First-principles data

According to PBE0-D3(BJ)//ωB97X-D3(BJ), the gas-phase dissociative ionization e⁻ + YF3 → YF2⁺ + F + 2 e⁻ (remark: not checked against measurements) has a thermodynamic threshold (T = 0 K) of 13.00 eV.

According to r2SCAN-D4//ωB97X-D3(BJ), dissociative electron attachment to gas-phase CoCl2Br yielding Cl⁻ and CoClBr (remark: not checked against measurements) has a thermodynamic threshold (T = 0 K) of -1.00 eV.

At the ωB97M-V//ωB97X-D3(BJ) level, the gas-phase dissociative ionization e⁻ + InMe2(NHMe) → InMe(NHMe) + CH3⁺ + 2 e⁻ (remark: not checked against measurements) shows a thermodynamic threshold (T = 0 K) of 12.50 eV.

According to ωB97M-V//ωB97X-D3(BJ), the gas-phase electron–GeCl2I2 collision process yielding the GeCl2I⁺ fragment ion, a neutral I atom and 2 free electrons (remark: not checked against measurements) has a thermodynamic threshold (T = 0 K) of 10.48 eV.